DFT results

With LAK on r2SCAN geometries, we obtain for an O atom (neighbours Ga at 1.82 Å (which has 4 O), Ga at 1.82 Å (3 O), In at 2.16 Å (6 O); 3.1 Å from the defect) at an O vacancy with one H 2.3 Å away (charge 0; as H on metal; the missing O was bonded to 1 Ga and 2 Zn; the metals nearest to the vacant site are Ga at 1.6 Å, Zn at 2.0 Å, Zn at 2.7 Å, Ga at 3.0 Å and Ga at 3.7 Å) in InGaZnO4 in a low-density amorphous state at 5.53 g/cm³ (remark: a learned potential made the glass; the structure isn't a minimum in HSE06; it may ionize in a larger cell; this form is never the stable one in HSE06) an atomic s spin population ρ_s in the PAW sphere of 0.006 electrons and an atomic p spin population (PAW sphere) of 0.038 electrons.
Calculations on a Ga atom (neighbours O at 1.83 and 1.89 Å; H at 1.56 Å; nearest metal Zn at 2.54 Å; 1.56 Å from the defect) with the most spin in its sphere at an O vacancy with one H 2.5 Å away (charge 0; as H on metal; the missing O was bonded to 1 Ga and 2 Zn; the metals nearest to the vacant site are Ga at 1.6 Å, Zn at 1.7 Å, Zn at 2.3 Å, Ga at 3.2 Å and Ga at 3.4 Å) in amorphous oxide of Ga and Zn in the atomic ratio 1:1 with HSE06 on r2SCAN geometries (remark: a learned potential made the glass; this form is never the stable one in HSE06) yield an atomic s spin population ρ_s in the PAW sphere of 0.040 electrons, an atomic p spin population (PAW sphere) of 0.123 electrons and a d-orbital spin population in the atom's PAW sphere of 0.014 electrons.
Calculations on a Ga atom (neighbours O at 1.85, 1.86 and 1.88 Å; nearest metal Ga at 3.09 Å; 1.72 Å from the defect) with the most spin in its sphere at an O vacancy with one H 2.2 Å away (charge 0; as H on metal; the missing O was bonded to 2 In and 1 Ga; the metals nearest to the vacant site are Ga at 1.7 Å, In at 2.0 Å, In at 2.4 Å, Ga at 3.4 Å and Zn at 3.5 Å) in amorphous In-Ga-Zn oxide (In:Ga:Zn = 3:1:2) with r²SCAN (remark: a learned potential made the glass; this form is never the stable one in HSE06) yield an atomic s spin population ρ_s in the PAW sphere of 0.117 electrons, an atomic p spin population (PAW sphere) of 0.112 electrons and a d-orbital spin population in the atom's PAW sphere of 0.004 electrons.
With r²SCAN, we obtain for an O atom (neighbours Zn at 1.98 Å (which has 4 O), Zn at 2.03 Å (4 O), In at 2.11 Å (3 O), In at 2.34 Å (5 O); 3.35 Å from the defect) at an O vacancy with one H 2.7 Å away (charge 0; as H on metal; the missing O was bonded to 1 In and 2 Zn; the metals nearest to the vacant site are In at 1.7 Å, Zn at 2.2 Å, Zn at 2.5 Å, Zn at 2.6 Å and Zn at 3.1 Å) in amorphous oxide of In and Zn in the atomic ratio 1:5 (remark: a learned potential made the glass; this form is never the stable one in HSE06) an atomic s spin population ρ_s in the PAW sphere of 0.002 electrons and an atomic p spin population (PAW sphere) of 0.051 electrons.
With LAK on r2SCAN geometries, we obtain for an In atom (neighbours O at 2.10, 2.15, 2.27, 2.29 and 2.38 Å; H at 2.02 Å; nearest metal In at 3.31 Å; 2.02 Å from the defect) at an O vacancy holding one H (charge 0; as H on metal; the missing O was bonded to 2 In and 2 Zn; nearest metals In at 1.6 Å, In at 2.1 Å, Zn at 2.3 Å, Zn at 3.1 Å and Zn at 3.5 Å) in amorphous In-Ga-Zn oxide (In:Ga:Zn = 5:1:6) (remark: a learned potential made the glass; it may ionize in a larger cell; this form is never the stable one in HSE06) an atomic s spin population ρ_s in the PAW sphere of 0.001 electrons, an atomic p spin population (PAW sphere) of 0.003 electrons and a d-orbital spin population in the atom's PAW sphere of 0.002 electrons.
Calculations on a Ga atom (neighbours O at 1.81, 1.87, 1.90 and 1.97 Å; H at 1.78 Å; nearest metal Ga at 2.66 Å; 1.78 Å from the defect) at an O vacancy holding one H (charge 0; as H on metal; the missing O was bonded to 3 Ga; nearest metals Ga at 1.6 Å, Ga at 1.7 Å, Ga at 2.3 Å, Ga at 3.3 Å and Ga at 3.4 Å) in amorphous oxide of Ga and Zn in the atomic ratio 5:1 with HSE06 on r2SCAN geometries (remark: a learned potential made the glass; this form is never the stable one in HSE06) yield an atomic s spin population ρ_s in the PAW sphere of 0.014 electrons, an atomic p spin population (PAW sphere) of 0.028 electrons and a d-orbital spin population in the atom's PAW sphere of 0.016 electrons.
With HSE06 on r2SCAN geometries, we obtain for an H atom (neighbours Ga at 1.76 Å (which has 4 O), In at 1.84 Å (5 O); nearest O at 2.30 and 2.33 Å) at an O vacancy with one H 3.4 Å away (charge 0; as H on metal; the missing O was bonded to 2 In and 2 Ga; the metals nearest to the vacant site are Ga at 1.9 Å, In at 2.0 Å, Zn at 2.2 Å, Ga at 2.9 Å and Zn at 3.7 Å) in amorphous InGaZnO_x (In/Ga/Zn molar ratio 3/2/1) (remark: a learned potential made the glass; this form is never the stable one in HSE06) an atomic s spin population ρ_s in the PAW sphere of 0.006 electrons.
With r²SCAN, we obtain for a Zn atom (neighbours O at 1.87, 1.94 and 2.00 Å; nearest metal In at 2.96 Å; 2.36 Å from the defect) at an O vacancy with one H 2.7 Å away (charge 0; as H on metal; the missing O was bonded to 3 In; the metals nearest to the vacant site are In at 1.7 Å, Zn at 2.4 Å, In at 2.5 Å, Zn at 2.5 Å and Zn at 3.2 Å) in amorphous oxide of In and Zn in the atomic ratio 2:1 (remark: a learned potential made the glass; the structure isn't a minimum in HSE06; it may ionize in a larger cell; this form is never the stable one in HSE06) an atomic s spin population ρ_s in the PAW sphere of -0.003 electrons, an atomic p spin population (PAW sphere) of 0.009 electrons and a d-orbital spin population in the atom's PAW sphere of 0.018 electrons.
Calculations on an In atom (neighbours O at 1.99, 2.20, 2.21 and 2.59 Å; H at 2.07 Å; nearest metal Ga at 3.02 Å; 1.75 Å from the defect) with the most spin in its sphere at an O vacancy holding one H (charge 0; as H on metal; the missing O was bonded to 2 In and 2 Ga; nearest metals In at 1.8 Å, Ga at 2.1 Å, In at 2.5 Å, Ga at 2.9 Å and In at 3.0 Å) in amorphous oxide of In and Ga in the atomic ratio 2:1 with r²SCAN (remark: a learned potential made the glass; it may ionize in a larger cell; this form is never the stable one in HSE06) yield an atomic s spin population ρ_s in the PAW sphere of 0.100 electrons, an atomic p spin population (PAW sphere) of 0.069 electrons and a d-orbital spin population in the atom's PAW sphere of 0.008 electrons.
Calculations on an O atom (neighbours Ga at 1.84 Å (which has 3 O), Ga at 1.85 Å (4 O), In at 2.21 Å (6 O); 2.74 Å from the defect) at an O vacancy (charge +1; the missing O was bonded to 1 In and 2 Ga; nearest metals Ga at 1.6 Å, In at 1.8 Å, Ga at 2.6 Å, Ga at 3.3 Å and In at 3.4 Å) in amorphous oxide of In and Ga in the atomic ratio 1:2 with r²SCAN (remark: a learned potential made the glass; this form is never the stable one in HSE06) yield an atomic s spin population ρ_s in the PAW sphere of 0.004 electrons and an atomic p spin population (PAW sphere) of 0.057 electrons.
With r²SCAN, we obtain for a Ga atom (neighbours O at 1.83 and 1.91 Å; H at 1.56 Å; nearest metal Ga at 2.70 Å; 1.12 Å from the defect) at an O vacancy with one H 2.1 Å away (charge 0; as H on metal; the missing O was bonded to 3 Ga; the metals nearest to the vacant site are Ga at 1.1 Å, Ga at 1.8 Å, Ga at 3.0 Å, Ga at 3.5 Å and Ga at 3.7 Å) in glassy Ga2O3 (remark: a learned potential made the glass; this form is never the stable one in HSE06) an atomic s spin population ρ_s in the PAW sphere of 0.007 electrons, an atomic p spin population (PAW sphere) of 0.107 electrons and a d-orbital spin population in the atom's PAW sphere of 0.020 electrons.
Calculations on an O atom (neighbours Zn at 1.98 Å (which has 5 O), Zn at 2.03 Å (3 O), Ga at 2.05 Å (5 O), In at 2.09 Å (4 O); 2.38 Å from the defect) at an O vacancy with one H 4.7 Å away (charge 0; as H on metal; the missing O was bonded to 1 In and 2 Zn; the metals nearest to the vacant site are In at 1.6 Å, Zn at 2.2 Å, Zn at 2.4 Å, Zn at 3.1 Å and Ga at 3.4 Å) in amorphous InGaZnO_x (In/Ga/Zn molar ratio 1/1/2) with LAK on r2SCAN geometries (remark: a learned potential made the glass; it may ionize in a larger cell; this form is never the stable one in HSE06) yield an atomic s spin population ρ_s in the PAW sphere of 0.005 electrons and an atomic p spin population (PAW sphere) of 0.081 electrons.
Calculations on an H atom (neighbours Ga at 1.66 Å (which has 4 O), Ga at 1.99 Å (4 O); nearest O at 2.37 and 2.43 Å) at an O vacancy holding one H (charge 0; as H on metal; the missing O was bonded to 4 Ga; nearest metals Ga at 1.9 Å, Ga at 2.1 Å, Ga at 2.5 Å, Ga at 2.5 Å and Ga at 2.6 Å) in amorphous oxide of In and Ga in the atomic ratio 1:5 with r²SCAN (remark: a learned potential made the glass; it may ionize in a larger cell; this form is never the stable one in HSE06) yield an atomic s spin population ρ_s in the PAW sphere of 0.025 electrons.